Simulation summary

DFT (r2SCAN) predicts that Ca4Al6O13 (I-43m) has a band gap's slope at 300 K (by vibrations at a fixed lattice) of -0.80 meV/K, a band gap's zero point shift (by vibrations at a fixed lattice) of -821 meV and a band gap's shift at 300 K (by vibrations at a fixed lattice) of -976 meV.
DFT (r2SCAN) gives Mg6GeO8 (Fm-3m) a band gap's slope at 300 K (by thermal expansion) of -0.21 meV/K, a band gap's zero point shift (by thermal expansion) of -75 meV and a band gap's shift at 300 K (by thermal expansion) of -105 meV.
DFT (r2SCAN) gives NbRbTe₂ (P-6m2) a band gap's slope at 300 K (by thermal expansion) of -0.02 meV/K, a band gap's zero point shift (by thermal expansion) of -4 meV and a band gap's shift at 300 K (by thermal expansion) of -7 meV.
DFT (r2SCAN) predicts that B₄C (Cm) has a band gap's slope at 300 K of -0.21 meV/K, a band gap's zero point shift of -204 meV, a band gap's shift at 300 K of -228 meV, a band gap's change from 0 to 300 K of -24 meV and a mean electronic permittivity of 6.80.
DFT (r2SCAN) gives arsenopyrite-type RhP2 (P21/c) a band gap's slope at 300 K of -0.32 meV/K, a band gap's zero point shift of -75 meV, a band gap's shift at 300 K of -133 meV, a band gap's change from 0 to 300 K of -58 meV and a mean electronic permittivity of 19.20.
DFT (r2SCAN) gives Al₂ZnO₄ spinel (Fd-3m) a band gap's slope at 300 K (by vibrations at a fixed lattice) of -0.38 meV/K, a band gap's zero point shift (by vibrations at a fixed lattice) of -505 meV and a band gap's shift at 300 K (by vibrations at a fixed lattice) of -554 meV.
DFT (r2SCAN) gives dehydroxylated pyrophyllite (Al₂Si₄O₁₁) (P-1) a band gap's slope at 300 K (by vibrations at a fixed lattice) of -1.06 meV/K, a band gap's zero point shift (by vibrations at a fixed lattice) of -874 meV and a band gap's shift at 300 K (by vibrations at a fixed lattice) of -1037 meV.
DFT (r2SCAN) gives SnZnAg₂S₄ (I-4) a band gap's slope at 300 K (by thermal expansion) of -0.02 meV/K, a band gap's zero point shift (by thermal expansion) of -9 meV and a band gap's shift at 300 K (by thermal expansion) of -11 meV.
DFT (r2SCAN) gives Sr₂GeO₄ (P2₁/c) a band gap's slope at 300 K (by thermal expansion) of -0.25 meV/K, a band gap's zero point shift (by thermal expansion) of -47 meV and a band gap's shift at 300 K (by thermal expansion) of -100 meV.
DFT (r2SCAN) predicts that ordered Mg₀.₇₅Cd₀.₂₅Se (P-43m) has a band gap's slope at 300 K of -0.76 meV/K, a band gap's zero point shift of -144 meV, a band gap's shift at 300 K of -303 meV, a band gap's change from 0 to 300 K of -159 meV and a mean electronic permittivity of 4.70.
DFT (r2SCAN) gives chalcopyrite AlAgS₂ (I-42d) a band gap's slope at 300 K (by vibrations at a fixed lattice) of -0.46 meV/K, a band gap's zero point shift (by vibrations at a fixed lattice) of -135 meV and a band gap's shift at 300 K (by vibrations at a fixed lattice) of -221 meV.
DFT (r2SCAN) predicts that cubic In₂ZnS₄ (Fd-3m) has a band gap's slope at 300 K (by vibrations at a fixed lattice) of -0.45 meV/K, a band gap's zero point shift (by vibrations at a fixed lattice) of -133 meV and a band gap's shift at 300 K (by vibrations at a fixed lattice) of -222 meV.
DFT (r2SCAN) gives AlRb₆Sb₃ (P2₁/m) (remark: The slope is steeper than 3 meV/K, far beyond any that we have tested, so it's doubtful; By 300 K the gap moves by over half of itself, which is too much for a theory of second order) a band gap's slope at 300 K (by vibrations at a fixed lattice) of -2.91 meV/K, a band gap's zero point shift (by vibrations at a fixed lattice) of -194 meV and a band gap's shift at 300 K (by vibrations at a fixed lattice) of -941 meV.
DFT (r2SCAN) gives chalcopyrite Ga2AsP (I-42d) a band gap's slope at 300 K of -0.43 meV/K, a band gap's zero point shift of -86 meV, a band gap's shift at 300 K of -168 meV, a band gap's change from 0 to 300 K of -82 meV and a mean electronic permittivity of 10.30.
DFT (r2SCAN) gives α′-Ga₂S₃ (Cc) a band gap's slope at 300 K of -1.02 meV/K, a band gap's zero point shift of -189 meV, a band gap's shift at 300 K of -404 meV, a band gap's change from 0 to 300 K of -215 meV and a mean electronic permittivity of 5.50. In the lab, Ga2S3 (γ, F-43m) shows an electronic permittivity of 5.8 (298 K, infrared reflectivity).
DFT (r2SCAN) gives Al₃YN₄ (Cm) a band gap's slope at 300 K (by vibrations at a fixed lattice) of -0.70 meV/K, a band gap's zero point shift (by vibrations at a fixed lattice) of -355 meV and a band gap's shift at 300 K (by vibrations at a fixed lattice) of -493 meV.
DFT (r2SCAN) predicts that cubic Hf3N4 (I-43d) has a band gap's slope at 300 K of 0.00 meV/K, a band gap's zero point shift of -106 meV, a band gap's shift at 300 K of -97 meV, a band gap's change from 0 to 300 K of 9 meV and a mean electronic permittivity of 10.10.
DFT (r2SCAN) predicts that HT-clinoenstatite MgSiO₃ has a band gap's slope at 300 K (by thermal expansion) of -0.08 meV/K, a band gap's zero point shift (by thermal expansion) of -44 meV and a band gap's shift at 300 K (by thermal expansion) of -54 meV.
DFT (r2SCAN) predicts that ordered Mg₀.₁₂₅Zn₀.₈₇₅O (Cm) has a band gap's slope at 300 K (by vibrations at a fixed lattice) of -0.34 meV/K, a band gap's zero point shift (by vibrations at a fixed lattice) of -248 meV and a band gap's shift at 300 K (by vibrations at a fixed lattice) of -301 meV.
DFT (r2SCAN) gives Ge4Se3S (P-1) a band gap's slope at 300 K (by vibrations at a fixed lattice) of -0.21 meV/K, a band gap's zero point shift (by vibrations at a fixed lattice) of -51 meV and a band gap's shift at 300 K (by vibrations at a fixed lattice) of -90 meV.
DFT (r2SCAN) predicts that IrSiS (P2₁/c) has a band gap's slope at 300 K of -0.40 meV/K, a band gap's zero point shift of -91 meV, a band gap's shift at 300 K of -164 meV, a band gap's change from 0 to 300 K of -73 meV and a mean electronic permittivity of 13.20.
DFT (r2SCAN) gives GaSr₆N₅ (P6₃/mcm) a band gap's slope at 300 K (by vibrations at a fixed lattice) of -0.37 meV/K, a band gap's zero point shift (by vibrations at a fixed lattice) of -185 meV and a band gap's shift at 300 K (by vibrations at a fixed lattice) of -248 meV.
DFT (r2SCAN) gives Al₂CO (R-3m) a band gap's slope at 300 K (by vibrations at a fixed lattice) of -0.37 meV/K, a band gap's zero point shift (by vibrations at a fixed lattice) of -354 meV and a band gap's shift at 300 K (by vibrations at a fixed lattice) of -404 meV.
DFT (r2SCAN) predicts that ordered CuGaTe₁.₅Se₀.₅ (C2) has a band gap's slope at 300 K (by thermal expansion) of -0.13 meV/K, a band gap's zero point shift (by thermal expansion) of -20 meV and a band gap's shift at 300 K (by thermal expansion) of -44 meV.
DFT (r2SCAN) gives wurtzite MgSe (P6₃mc) a band gap's slope at 300 K of -1.03 meV/K, a band gap's zero point shift of -191 meV, a band gap's shift at 300 K of -408 meV, a band gap's change from 0 to 300 K of -217 meV and a mean electronic permittivity of 4.20. Experimentally, MgSe (rock-salt, Fm-3m) has an electronic permittivity of 5.95.
DFT (r2SCAN) predicts that chalcopyrite CuInS2 (I-42d) has a band gap's slope at 300 K of -0.13 meV/K, a band gap's zero point shift of -57 meV, a band gap's shift at 300 K of -75 meV, a band gap's change from 0 to 300 K of -18 meV and a mean electronic permittivity of 9.20. When CuInS2 (I-42d) is measured, the electronic permittivity is 6.3 (chalcopyrite, from refractive index squared).
DFT (r2SCAN) predicts that 2H-ScCuO₂ has a band gap's slope at 300 K of -0.42 meV/K, a band gap's zero point shift of -291 meV, a band gap's shift at 300 K of -373 meV, a band gap's change from 0 to 300 K of -82 meV and a mean electronic permittivity of 5.50.
DFT (r2SCAN) gives thortveitite-type In₂Si₂O₇ a band gap's slope at 300 K (by vibrations at a fixed lattice) of -1.05 meV/K, a band gap's zero point shift (by vibrations at a fixed lattice) of -643 meV and a band gap's shift at 300 K (by vibrations at a fixed lattice) of -824 meV.
DFT (r2SCAN) predicts that InYO₃ (P6₃cm) has a band gap's slope at 300 K (by thermal expansion) of -0.08 meV/K, a band gap's zero point shift (by thermal expansion) of -26 meV and a band gap's shift at 300 K (by thermal expansion) of -38 meV.
DFT (r2SCAN) predicts that Zn₂PO₅H (P-1) has a band gap's slope at 300 K (by thermal expansion) of -0.06 meV/K, a band gap's zero point shift (by thermal expansion) of -20 meV and a band gap's shift at 300 K (by thermal expansion) of -28 meV.
DFT (r2SCAN) gives HfGeTe4 (Cmc21) a band gap's slope at 300 K (by vibrations at a fixed lattice) of -0.20 meV/K, a band gap's zero point shift (by vibrations at a fixed lattice) of -25 meV and a band gap's shift at 300 K (by vibrations at a fixed lattice) of -71 meV.
DFT (r2SCAN) predicts that Cu₂BaO₂ (I4₁/amd) has a band gap's slope at 300 K (by vibrations at a fixed lattice) of -0.20 meV/K, a band gap's zero point shift (by vibrations at a fixed lattice) of -116 meV and a band gap's shift at 300 K (by vibrations at a fixed lattice) of -151 meV.